LC-ωPBE-D3(BJ)/SMD//B3LYP-D4 predicts that the aqueous cleavage of the Si-N bond of SiF2-NH in the ring SiF2NH(SiH2NH)3 (a cluster model of silicon nitride) by H3PO4 (3 further explicit waters, etchant at 1 mol/L, an alternative to the lowest path found, associative path) (remark: this method missed its lab check; ωB97M-V's Si-N barriers are far below those from measured etch rates) has a largest free energy barrier at 25 °C measured from the reactants or any preceding minimum of 43.0 kJ/mol.

ωB97M-V/C-PCM//B3LYP-D4 predicts that the etch reaction of Ge(GeH3)2(OH)-GeH3 with N(CH3)4⁺/OH⁻ (germanium cluster model, Ge-Ge bond breaking, aqueous) (1 M pre-complexed etchant, +3 explicit H2O, direct reaction, no adduct formed) (remark: this method missed its lab check; ωB97M-V's barriers for Ge and SiGe are far above those from measured etch rates) has a largest free energy barrier at 25 °C measured from the reactants or any preceding minimum of 76.4 kJ/mol and a per-bond log10 TST rate (rate in s⁻¹) for 1 M preassociated etchant at T = 25 °C of -0.6.

r2SCAN-D4/SMD//B3LYP-D4 gives Sc-O bond breaking by F⁻(aq) in Sc2O3 modeled as a ScCl2(H2O)-OSc(OH)2(H2O) cluster (microsolvated by 3 extra waters, 1 mol/L etchant, metal binds the entering ligand first) (remark: this method missed its lab check; another path, with a much lower barrier, may be taken instead; the metal has fewer neighbors than in many solids, so may react far more easily than its film; the metal may hold too few waters; ωB97M-V's barriers on metals are below measured ones; forms with a further bridge, which can be much lower, were left out) a largest free energy barrier at 25 °C measured from the reactants or any preceding minimum of 41.4 kJ/mol and a log10 of the Eyring rate constant per bond (s⁻¹) at 25 °C and 1 M etchant of 5.5.

ωB97M-V/SMD//B3LYP-D4 gives Zr–O bond cleavage in Zr(OH)2F-OZr(OH)3 (a cluster model of ZrO2) by H2O2 in aqueous solution with the reagent's O–O bond left intact (microsolvated by 3 extra waters, 1 mol/L etchant, metal binds the entering ligand first) (remark: this method missed its lab check; the metal has fewer neighbors than in many solids, so may react far more easily than its film; the metal may hold too few waters; ωB97M-V's barriers on metals are below measured ones; forms with a further bridge, which can be much lower, were left out) a largest free energy barrier at 25 °C measured from the reactants or any preceding minimum of 57.2 kJ/mol and a log10 of the Eyring rate constant per bond (s⁻¹) at 25 °C and 1 M etchant of 2.8.

LC-ωPBE-D3(BJ)/SMD//B3LYP-D4 predicts that the aqueous cleavage of the Mo-N bond of MoO2(OH)-NHMoO2OH (a cluster model of the oxidised surface of a nitride of Mo) by HCl (3 further explicit waters, etchant at 1 mol/L, its parts already together, a path on which the metal first binds the new group) (remark: this method missed its lab check; the metal has fewer neighbors than in many solids, so may react far more easily than its film; the metal may hold too few waters; ωB97M-V's barriers on metals are below measured ones; forms with a further bridge, which can be much lower, were left out) has a largest free energy barrier at 25 °C measured from the reactants or any preceding minimum of 26.1 kJ/mol and a per-bond log10 TST rate (rate in s⁻¹) for 1 M preassociated etchant at T = 25 °C of 8.2.

LC-ωPBE-D3(BJ)/SMD//B3LYP-D4 predicts that the reaction in which H2F3⁻ cleaves the Si–O bond of the borosilicate glass model fragment Si(OH)3-OB(OH)2 in an aqueous medium (explicit solvation by 3 further H2O, 1 mol dm⁻³ etchant, by an associative mechanism) (remark: this method missed its lab check) has a largest free energy barrier at 25 °C measured from the reactants or any preceding minimum of 44.2 kJ/mol and a log10 of the Eyring rate constant per bond (s⁻¹) at 25 °C and 1 M etchant of 5.0.

LC-ωPBE-D3(BJ)/SMD//B3LYP-D4 predicts that Ti-O bond breaking by HF2⁻(aq) in TiO2 modeled as a TiF3-OTi(OH)3 cluster (microsolvated by 3 extra waters, 1 mol/L etchant, metal binds the entering ligand first) (remark: this method missed its lab check; the metal has fewer neighbors than in many solids, so may react far more easily than its film; the metal may hold too few waters; ωB97M-V's barriers on metals are below measured ones; forms with a further bridge, which can be much lower, were left out) has a largest free energy barrier at 25 °C measured from the reactants or any preceding minimum of 59.0 kJ/mol and a log10 of the Eyring rate constant per bond (s⁻¹) at 25 °C and 1 M etchant of 2.5.

r2SCAN-D4/SMD//B3LYP-D4 gives the aqueous oxidation of the Si-H bond of SiH2(SiH3)-H (a cluster model of silicon) by H2O2 with HCl (3 further explicit waters, etchant at 1 mol/L, its parts already together, one-step oxidation) (remark: this method missed its lab check) a largest free energy barrier at 25 °C measured from the reactants or any preceding minimum of 88.5 kJ/mol and a per-bond log10 TST rate (rate in s⁻¹) for 1 M preassociated etchant at T = 25 °C of -2.7.

PBE0-D3(BJ)/SMD//B3LYP-D4 predicts that the aqueous cleavage of the Ge-Ge bond of Ge(GeH3)2(OH)-GeH3 (a cluster model of germanium) by NH2O⁻ (3 further explicit waters, etchant at 1 mol/L, an alternative to the lowest path found, associative path) (remark: this method missed its lab check; ωB97M-V's barriers for Ge and SiGe are far above those from measured etch rates) has a largest free energy barrier at 25 °C measured from the reactants or any preceding minimum of 86.8 kJ/mol.

PBE0-D3(BJ)/SMD//B3LYP-D4 predicts that the aqueous cleavage of the Si-O bond of Si(OH)3-OAl(OH)3⁻ (a cluster model of a silicate of Al) by F⁻ (3 further explicit waters, etchant at 1 mol/L, an alternative to the lowest path found, associative path) (remark: this method missed its lab check; continuum solvation is poor at so high a charge; the metal has fewer neighbors than in many solids, so may react far more easily than its film; the metal may hold too few waters; forms with a further bridge, which can be much lower, were left out) has a largest free energy barrier at 25 °C measured from the reactants or any preceding minimum of 97.7 kJ/mol.

ωB97M-V/SMD//B3LYP-D4 predicts that NH3-mediated hydrolytic cleavage of the Si–Si bond of the silicon model cluster Si(SiH3)2F-SiH3 in water (3 additional explicit waters, etchant concentration 1 mol/L, associative mechanism, alternative to the lowest-energy path located) (remark: this method missed its lab check) has a largest free energy barrier at 25 °C measured from the reactants or any preceding minimum of 56.5 kJ/mol.

PBE0-D3(BJ)/SMD//B3LYP-D4 gives the aqueous cleavage of the Si-N bond of Si(SiH3)3-NHSiH3 (a cluster model of silicon-rich nitride) by water (helped by H3PO4) (direct reaction in 1 M etchant without forming an adduct, 3 extra explicit solvent waters) (remark: this method missed its lab check; ωB97M-V's Si-N barriers are far below those from measured etch rates) a largest free energy barrier at 25 °C measured from the reactants or any preceding minimum of 44.8 kJ/mol and a log10 of the Eyring rate constant per bond (s⁻¹) at 25 °C and 1 M etchant of 5.0.

r2SCAN-D4/SMD//B3LYP-D4 predicts that the breaking of the Si-O bond in a cluster model of SiO2, Si(OSiH3)(OH)2-OSiH3, on reaction with H3PO4 in the aqueous phase (1 M etchant, no further explicit water, associative pathway, an alternative to the lowest one found) (remark: this method missed its lab check) has a largest free energy barrier at 25 °C measured from the reactants or any preceding minimum of 75.7 kJ/mol.

PBE0-D3(BJ)/SMD//B3LYP-D4 gives the aqueous cleavage of the Si-Si bond of Si(OH)3-SiH2CH3 (a cluster model of carbon-doped silicon) by HF (3 additional explicit waters, etchant concentration 1 mol/L, associative mechanism, alternative to the lowest-energy path located) (remark: this method missed its lab check) a largest free energy barrier at 25 °C measured from the reactants or any preceding minimum of 117.5 kJ/mol.

ωB97M-V/SMD//B3LYP-D4 predicts that the Si–N bond-breaking reaction of Si(NH2)2(OH)-NH2 (a cluster representing silicon nitride) with HF and H3PO4 in water (extra explicit H2O: 3, etchant: 1 mol/L, preassociated, mechanism: associative, path: alternative to lowest found) (remark: this method missed its lab check; ωB97M-V's Si-N barriers are far below those from measured etch rates) has a largest free energy barrier at 25 °C measured from the reactants or any preceding minimum of 43.0 kJ/mol.

ωB97M-V/C-PCM//B3LYP-D4 gives Ga silicate Ga-O scission by HF with H3O⁺ (aqueous, cluster model Ga(OH)2(H2O)-OSi(OH)3) (microsolvated by 3 additional H2O, c(preassociated etchant) = 1 mol/L, entering ligand first adds to the metal center) (remark: this method missed its lab check; the metal has fewer neighbors than in many solids, so may react far more easily than its film; the metal may hold too few waters; ωB97M-V's barriers on metals are below measured ones; forms with a further bridge, which can be much lower, were left out) a largest free energy barrier at 25 °C measured from the reactants or any preceding minimum of 61.8 kJ/mol and a per-bond log10 TST rate (rate in s⁻¹) for 1 M preassociated etchant at T = 25 °C of 2.0.

PBE0-D3(BJ)/SMD//B3LYP-D4 gives hydrolytic Si–Si scission of SiF3-Si(SiH3)(GeH3)2, a cluster model for SiGe, in water (associative mechanism in pure water, 3 extra explicit H2O, alternative to the lowest-energy path found) (remark: this method missed its lab check) a largest free energy barrier at 25 °C measured from the reactants or any preceding minimum of 75.9 kJ/mol.

ωB97M-V/C-PCM//B3LYP-D4 gives the oxidation of the Si–Si bond in the silicon cluster model SiH2(OH)-SiF3 by HO2⁻ in aqueous solution (multistep oxidation in 1 M etchant with 3 extra explicit solvent waters) (remark: this method missed its lab check; counts from a minimum that may not be reached) an overall free-energy barrier ΔG‡ (25 °C, largest climb from the reactants or any earlier minimum, even an off-pathway one) of 68.1 kJ/mol and a log10 of the Eyring rate constant per bond (s⁻¹) at 25 °C and 1 M etchant of 0.9.

PBE0-D3(BJ)/SMD//B3LYP-D4 predicts that Si-N cleavage by aqueous HO2⁻ (O-O bond preserved) in a Si(CH3)2(NH2)-NHSiH3 cluster representing SiCN (3 additional explicit waters, etchant concentration 1 mol/L, associative mechanism, alternative to the lowest-energy path located) (remark: this method missed its lab check; ωB97M-V's Si-N barriers are far below those from measured etch rates) has a largest free energy barrier at 25 °C measured from the reactants or any preceding minimum of 80.9 kJ/mol.

ωB97M-V/SMD//B3LYP-D4 predicts that the Si(OH)F2-CH3 + H2SO5 reaction in water (Si–C bond oxidation, low-k OSG cluster model) (nonconcerted oxidation, 3 additional explicit H₂O, 1 M preformed etchant complex) (remark: this method missed its lab check; B3LYP-D4 and ωB97M-V disagree, so the saddle may be misplaced; probably too high, as this functional overestimates saddles with a long O-O bond) has a largest free energy barrier at 25 °C measured from the reactants or any preceding minimum of 153.9 kJ/mol and a per-bond log10 TST rate (rate in s⁻¹) for 1 M preassociated etchant at T = 25 °C of -14.2.

ωB97M-V/SMD//B3LYP-D4 gives the Si-Ge oxidation reaction of SiH(GeH3)(SiH3)-GeH3 (a molecular model of SiGe) with aqueous peroxyacetic acid (1 M etchant, 3 extra explicit solvent waters, competing path to the lowest found, oxidation in multiple steps) (remark: this method missed its lab check; rough, as a constrained structure stands in for a saddle; ωB97M-V's barriers for Ge and SiGe are far above those from measured etch rates) a largest free energy barrier at 25 °C measured from the reactants or any preceding minimum of 122.6 kJ/mol.

PBE0-D3(BJ)/SMD//B3LYP-D4 predicts that the aqueous cleavage of the Si-O bond of Si(OH)3-OTi(OH)3 (a cluster model of a silicate of Ti) by OH⁻ (3 further explicit waters, etchant at 1 mol/L, associative path) (remark: this method missed its lab check; the metal has fewer neighbors than in many solids, so may react far more easily than its film; the metal may hold too few waters; forms with a further bridge, which can be much lower, were left out) has a largest free energy barrier at 25 °C measured from the reactants or any preceding minimum of 70.5 kJ/mol and a log10 of the Eyring rate constant per bond (s⁻¹) at 25 °C and 1 M etchant of 0.4.

r2SCAN-D4/SMD//B3LYP-D4 predicts that Hf-O bond breaking by F⁻(aq) in HfO2 modeled as a HfF3-OHf(OH)3 cluster (microsolvated by 3 extra waters, 1 mol/L etchant, metal binds the entering ligand first) (remark: this method missed its lab check; the metal has fewer neighbors than in many solids, so may react far more easily than its film; the metal may hold too few waters; ωB97M-V's barriers on metals are below measured ones; forms with a further bridge, which can be much lower, were left out) has a largest free energy barrier at 25 °C measured from the reactants or any preceding minimum of 67.5 kJ/mol and a log10 of the Eyring rate constant per bond (s⁻¹) at 25 °C and 1 M etchant of 1.0.

LC-ωPBE-D3(BJ)/SMD//B3LYP-D4 predicts that the aqueous cleavage of the Si-N bond of Si(OH)2F-NHSiH3 (a cluster model of silicon nitride) by H2F3⁻ (3 further explicit waters, etchant at 1 mol/L, associative path) (remark: this method missed its lab check; ωB97M-V's Si-N barriers are far below those from measured etch rates) has a largest free energy barrier at 25 °C measured from the reactants or any preceding minimum of 51.7 kJ/mol and a log10 of the Eyring rate constant per bond (s⁻¹) at 25 °C and 1 M etchant of 3.7.